Computed values

PBE+D3(BJ) gives a freestanding sheet of SnO₂ a calculated smallest direct gap of 3.217 eV.
GGA-PBEsol gives a sheet of ZrCl (two layers, parallel, Cl over Cl) a calculated band gap of 0.0 eV.